crystal, symmetry, case, method, remark, result
NbMoTiVSi₄, Pmm2, +1.2% biaxial strain in the (010) plane, DFT-LDA, -, density of states N(E) averaged over approximately EF ± 0.2 eV 0.548 states/eV per atom; elastic strain energy 2.651 meV/atom; ⟨σ∥⟩ (tension positive) 2.293 GPa
CdZnS₂, P3m1, -, HSEsol, -, theoretical lowest direct band-gap energy E_dir 2.426 eV
AuBiTe₂, P3m1, -, rev-vdW-DF2, -, density of states N(E) averaged over approximately EF ± 0.2 eV 0.282 states/eV per atom; avg. Fermi velocity vF 4.225 10⁵ m/s
TiVCN, P3m1, -, PET-OMat-S (machine-learned potential), -, Hill-averaged shear modulus GH 164.9 GPa; modulus of elasticity (Hill average) 412.2 GPa; C11 508.6 GPa; C12 151.2 GPa; C13 108.5 GPa; C33 737.1 GPa
Bi₂FeAlO₆, R3, +2.4% biaxial strain in the (11-20) plane, HSE06 hybrid DFT, -, largest on-site spin moment 4.185 Bohr magnetons
ZrTiSn₂S₈, C2/m, "-3.6% biaxial strain in the (001) plane, other dimensions held", HSE03, -, theoretical electronic band gap 0.73 eV
2H-SiGe, -, -, LDA (VWN), doubtful: it includes the strain energy of another functional's geometry, energy relative to the I4̄m2 phase -215.9 meV/atom
LiAlNbP₃, Ama2, -, DFT-LDA, "doubtful: the average over energy may be far from the value at the Fermi level itself, and can even change the other way", density of states N(E) averaged over approximately EF ± 0.4 eV 0.328 states/eV per atom